Relaxed structures from a DFT study of the gas-phase reaction Hf(CH3)2Cp2 + SiH3OSiOSiH3 → Hf(Si(CH3)(OSiH3)2)(CH3)Cp2; second reactant: a molecular model of a twofold Si, surface modeled: silica

They can include metastable forms and fragments. Learned potentials proposed many of the starting structures.

A free molecule (12 C, 22 H, 1 Hf, 2 O and 3 Si atoms, singlet), relaxed in ωB97X-D3(BJ):
40
pbc="F F F"
Hf -0.912 -0.394 0.692
C -0.493 0.446 2.737
H -0.613 1.541 2.79
H -1.194 0.016 3.479
H 0.525 0.201 3.086
C 1.121 2.845 0.017
H 2.004 3.342 -0.416
H 0.225 3.362 -0.36
H 1.155 2.973 1.111
Si 1.097 1.022 -0.427
O 2.585 0.418 0.045
Si 4.124 0.667 -0.441
H 5.03 -0.051 0.492
H 4.473 2.114 -0.433
H 4.34 0.141 -1.816
O 1.152 1.025 -2.106
Si 1.002 -0.09 -3.28
H 2.087 -1.108 -3.212
H -0.298 -0.813 -3.162
H 1.049 0.583 -4.602
C -2.014 1.211 -0.892
H -1.429 1.755 -1.632
C -2.342 1.661 0.414
H -2.002 2.588 0.873
C -3.154 0.68 1.029
H -3.552 0.726 2.042
C -3.326 -0.388 0.111
H -3.915 -1.288 0.278
C -2.622 -0.057 -1.079
H -2.565 -0.663 -1.982
C -1.283 -2.833 0.863
H -2.289 -3.211 1.043
C -0.314 -2.53 1.857
H -0.465 -2.583 2.935
C 0.862 -2.1 1.206
H 1.775 -1.745 1.683
C 0.64 -2.156 -0.195
H 1.379 -1.924 -0.96
C -0.684 -2.612 -0.409
H -1.157 -2.77 -1.377

A free molecule (12 C, 22 H, 1 Hf, 2 O and 3 Si atoms, singlet), relaxed in ωB97X-D3(BJ):
40
pbc="F F F"
Hf 0.796 -0.618 0.622
C -0.216 -2.114 1.965
H -0.936 -1.644 2.655
H 0.538 -2.627 2.595
H -0.749 -2.904 1.41
C -2.644 -1.314 -1.041
H -3.577 -0.933 -1.489
H -2.161 -1.98 -1.773
H -2.906 -1.915 -0.156
Si -1.529 0.109 -0.547
O -1.386 1.038 -1.939
Si -0.317 1.953 -2.749
H 0.751 2.474 -1.849
H 0.35 1.155 -3.814
H -1.014 3.105 -3.374
O -2.471 1.066 0.454
Si -3.217 2.485 0.141
H -3.871 2.951 1.391
H -4.245 2.356 -0.925
H -2.23 3.52 -0.285
C 2.112 -0.686 -1.49
H 2.394 0.253 -1.965
C 0.927 -1.426 -1.751
H 0.165 -1.173 -2.486
C 0.952 -2.586 -0.935
H 0.175 -3.348 -0.886
C 2.148 -2.569 -0.179
H 2.451 -3.317 0.554
C 2.867 -1.395 -0.52
H 3.834 -1.096 -0.118
C 0.612 1.826 1.157
H -0.012 2.479 0.549
C 0.196 1.133 2.325
H -0.818 1.119 2.721
C 1.308 0.431 2.84
H 1.306 -0.211 3.72
C 2.414 0.663 1.979
H 3.423 0.275 2.114
C 1.982 1.54 0.945
H 2.597 1.927 0.132
